| Compound | Space group | Case | Theory | Result |
|---|---|---|---|---|
| CuNiSb | P4/nmm | - | DFT (PBEsol) | wavenumber of the lowest-lying optical phonon at the Brillouin zone centre (negative if imaginary) 94.94 1/cm; phonon resistivity ρ_ph perpendicular to c at T = 300 K 13.67 μΩ-cm; ρ_c (phonon-limited, 300 K) 13.06 μΩ-cm; total EPC strength λ 0.347; conduction-electron mean free path at 300 K 7.392 nm |
| TiSiC2 | P6_3mc, No. 186 | at 5 GPa | DFT (r2SCAN) | wavenumber of the lowest-lying optical phonon at the Brillouin zone centre (negative if imaginary) 105.0 1/cm; κ_l,avg (300 K) 88.42 W/mK; κ_L perpendicular to c at 300 K 105.3 W/mK; c-axis lattice thermal conductivity at 300 K 54.60 W/mK; κ_l,avg (300 K, no isotope scattering) 95.18 W/mK |
| ScPt2Ga | P4/mmm, No. 123 | - | hybrid DFT (HSE06) | wavenumber of the lowest-lying optical phonon at the Brillouin zone centre (negative if imaginary) 89.09 1/cm |
| Ag2Cu2TiTe4 | I-42m, No. 121 | +1.5% biaxial strain in the (001) plane, other dimensions held | DFT (PBEsol) | wavenumber of the lowest-lying optical phonon at the Brillouin zone centre (negative if imaginary) 47.97 1/cm |
| HfSnSe2Te2 | P-3m1, No. 164 | -3.6% uniaxial strain along [0001] | rVV10 | wavenumber of the lowest-lying optical phonon at the Brillouin zone centre (negative if imaginary) 26.71 1/cm |
| LaNiSb | P63/mmc | - | DFT (PBEsol) | wavenumber of the lowest-lying optical phonon at the Brillouin zone centre (negative if imaginary) -43.24 1/cm |
| wurtzite zinc monoxide | - | -3% biaxial strain in the (10-10) plane | DFT (r2SCAN) | wavenumber of the lowest-lying optical phonon at the Brillouin zone centre (negative if imaginary) 86.98 1/cm |
| Al3Ru2 | P-3m1, No. 164 | on the lattice of Al3Ni2 | DFT (PBEsol) | wavenumber of the lowest-lying optical phonon at the Brillouin zone centre (negative if imaginary) 179.9 1/cm |
| AlAsO4 (aluminum orthoarsenate) | F-43m, No. 216 | - | PET-OMat-S (machine-learned potential) | wavenumber of the lowest-lying optical phonon at the Brillouin zone centre (negative if imaginary) -106.4 1/cm |
| Pd3Rh | Pm-3m, No. 221 | on the lattice of Pd3Ag | vdW-DF2 | wavenumber of the lowest-lying optical phonon at the Brillouin zone centre (negative if imaginary) 107.8 1/cm |
| Sr2ThCu2S5 | C2/m | - | MACE-MPA-0 (machine-learned potential) | wavenumber of the lowest-lying optical phonon at the Brillouin zone centre (negative if imaginary) 57.02 1/cm |
| CuIn2Cl4 | C2/m, No. 12 | - | r2SCAN+rVV10 | wavenumber of the lowest-lying optical phonon at the Brillouin zone centre (negative if imaginary) -49.62 1/cm |
| double perovskite LiLa2NbO6 | - | +4.5% shear strain between [001] and [010] | DFT (r2SCAN) | wavenumber of the lowest-lying optical phonon at the Brillouin zone centre (negative if imaginary) 66.87 1/cm |
| HSbS2 | C2/m, No. 12 | +2.4% biaxial strain in the (010) plane, other dimensions held | HSE06+D3(BJ) | wavenumber of the lowest-lying optical phonon at the Brillouin zone centre (negative if imaginary) -51.50 1/cm |
| Cd2Zr3O8 | C2/m, No. 12 | - | hybrid DFT (HSE06) | wavenumber of the lowest-lying optical phonon at the Brillouin zone centre (negative if imaginary) 90.48 1/cm |
| Sr2Sb2O2S3 | C2/m | +1.2% biaxial strain in the (001) plane | DFT (r2SCAN) | wavenumber of the lowest-lying optical phonon at the Brillouin zone centre (negative if imaginary) -89.15 1/cm; average electronic part of the relative permittivity 7.817; mean long-wavelength refractive index 2.796 |
| Ga2SeTe2 | Imm2, No. 44 | - | DFT (LDA) | wavenumber of the lowest-lying optical phonon at the Brillouin zone centre (negative if imaginary) 46.00 1/cm |
| Ba2Zn4Al2SiGe | Amm2 | -2.25% uniaxial strain along [001] | PET-MAD-S 1.6 (machine-learned potential) | wavenumber of the lowest-lying optical phonon at the Brillouin zone centre (negative if imaginary) 37.16 1/cm |
| MgHgZn2Se4 | P-4m2, No. 115 | - | PET-OMat-S (machine-learned potential) | wavenumber of the lowest-lying optical phonon at the Brillouin zone centre (negative if imaginary) 29.50 1/cm |
| InAl4NAs4 | R3m, No. 160 | on the lattice of InGa4NAs4 | GFN1-xTB (tight binding) | wavenumber of the lowest-lying optical phonon at the Brillouin zone centre (negative if imaginary) 27.41 1/cm |
| CoPdAgIn | Pmmm | - | hybrid DFT (HSE06) | wavenumber of the lowest-lying optical phonon at the Brillouin zone centre (negative if imaginary) 97.93 1/cm |
| BaAg2F8 | I422, No. 97 | - | DFT (PBEsol) | wavenumber of the lowest-lying optical phonon at the Brillouin zone centre (negative if imaginary) 12.07 1/cm; average electronic part of the relative permittivity 2.592; mean long-wavelength refractive index 1.610 |
| chalcopyrite CuGaTe2 | I-42d | - | MACE-MPA-0 (machine-learned potential) | wavenumber of the lowest-lying optical phonon at the Brillouin zone centre (negative if imaginary) 60.46 1/cm |
| CoSi (cobalt monosilicide) | Immm, No. 71 | - | DFT (r2SCAN) | wavenumber of the lowest-lying optical phonon at the Brillouin zone centre (negative if imaginary) 184.9 1/cm |